DFT results

Ta₅Mo₄Co in P4/mmm by PBEsol → density 14.11 g/cm³, energy above competing phases 41 meV/atom, states at Fermi level 0.63 per eV per atom
DyNiGa₂ in Cmcm by r2SCAN → density 8.83 g/cm³, energy above competing phases -20 meV/atom, states at Fermi level 0.36 per eV per atom
KAg3Te2 in P-1 by r2SCAN+rVV10 → density 6.32 g/cm³, cohesive energy 3.01 eV/atom
MgIr₄B₄ in P4₂/n by r2SCAN → density 12.25 g/cm³, energy above competing phases 21 meV/atom, cohesive energy 6.45 eV/atom, states at Fermi level 0.47 per eV per atom
ZnBe₂S₃ in Fdd2 by r2SCAN+rVV10 → density 3.13 g/cm³, energy above competing phases 17 meV/atom, cohesive energy 4.25 eV/atom
TiNbB4 in P6/mmm by r2SCAN+rVV10 → density 5.77 g/cm³, energy above competing phases -4 meV/atom, cohesive energy 7.12 eV/atom, states at Fermi level 0.23 per eV per atom
TbNi₂Sb₂ in P4/nmm by r2SCAN → density 9.00 g/cm³, energy above competing phases 92 meV/atom, states at Fermi level 0.39 per eV per atom
RbSc3Te4 in P63/mmc by r2SCAN → density 5.12 g/cm³, energy above competing phases 38 meV/atom, cohesive energy 4.11 eV/atom, states at Fermi level 0.55 per eV per atom
Mn₆Ga₂N in Fm3̄m by r2SCAN → density 6.74 g/cm³, energy above competing phases 8 meV/atom, cohesive energy 3.61 eV/atom, states at Fermi level 0.51 per eV per atom
Sr₂Ta₂O₇ in Cmcm by r2SCAN → density 6.99 g/cm³, energy above competing phases -11 meV/atom, cohesive energy 6.91 eV/atom
La₂InN in Cmcm by r2SCAN → density 6.91 g/cm³, energy above competing phases 45 meV/atom, cohesive energy 4.83 eV/atom, states at Fermi level 0.56 per eV per atom